Simulation summary

WC run on monoclinic Pb3SSe2 (#11), (010) surface plane, 8.5 Å film (remark: doubtful: it includes the strain energy of another functional's geometry) finished: surface energy γ = 0.40 J/m^2
PBEsol run on Y2TeS (P63/mmc), (11-20) surface, 8.0 Å film finished: surface energy γ = 1.07 J/m^2